First-principles data

r2SCAN predicts that recoil-free γ-ray resonance absorption by tin-119 in SnY3N (Cmcm, No. 63) has a tin isomer shift referenced to SnO2 or CaSnO3 of 1.86 mm/s, a Sn quadrupole splitting of -1.59 mm/s, a Sn-site V_zz of 18.8 ×10²¹ V/m² and an asymmetry parameter of the electric field gradient at Sn of 0.34.